## Ta3Nb3AsP5 (P1), Ti substituting for Ta (next to 4 As and 2 P), 1 in 12
r²SCAN results
calculated ε(lowest unoccupied) − ε(highest occupied): 0.000 eV

## Sn5Ge4Si7 (Pm)
MS2 results
calculated ε(lowest unoccupied) − ε(highest occupied): 0.000 eV

## Cd6 Hg1 S3 Te4 (R3m)
r²SCAN results
calculated ε(lowest unoccupied) − ε(highest occupied): 0.083 eV

## Na1 Rh1 Se2 (R3m), Cl_Se defect (site 1 of 2), 25% Cl
MGGAC results
calculated ε(lowest unoccupied) − ε(highest occupied): 0.000 eV

## Br2 Cl4 K2 Mn1 (I4/mmm), Re_Mn defect, 1 in 4
GW (G0W0@r2SCAN) results
calculated ε(lowest unoccupied) − ε(highest occupied): 2.216 eV

## In1 Pd2 Sb1 Ti2 (Fdd2), Ge_In defect, 1 in 4
HSE06 results
calculated ε(lowest unoccupied) − ε(highest occupied): 0.000 eV

## Hf2Zr2S3Se5 (P1), neutral S vacancy (site 3 of 3), 24-atom cell
rVV10 results
remark: doubtful: the moment doesn't fit the electron count, so bands are partly filled on this k-mesh
calculated ε(lowest unoccupied) − ε(highest occupied): 0.000 eV

## Pb2 S2 Se1 Sn1 (Pm)
r2SCAN+rVV10 results
calculated ε(lowest unoccupied) − ε(highest occupied): 0.099 eV

## Sc3Al3WO12 (R3), neutral Al vacancy, 38-atom cell
PBEsol results
calculated ε(lowest unoccupied) − ε(highest occupied): 0.806 eV

## Al2 B3 Ga2 P7 (Cm), neutral V_B defect (site 1 of 3), 42-atom cell
HSE06 results
remark: doubtful: the moment doesn't fit the electron count, so bands are partly filled on this k-mesh
calculated ε(lowest unoccupied) − ε(highest occupied): 0.000 eV
total magnetization of the cell: 1.5 Bohr magnetons
highest spin moment of any atom: 0.218 Bohr magnetons

## In6ReO12 (R-3), neutral H interstitial, 38-atom cell
HSE06 results
calculated ε(lowest unoccupied) − ε(highest occupied): 1.588 eV
total magnetization of the cell: 3 Bohr magnetons
highest spin moment of any atom: 1.707 Bohr magnetons

## β-GaSe (P63/mmc), Li_Ga defect, 1 in 16
HSE06+D3(BJ) results
remark: doubtful: the step to a band edge, which was taken from another method's bands, may not hold here
calculated ε(lowest unoccupied) − ε(highest occupied): 0.421 eV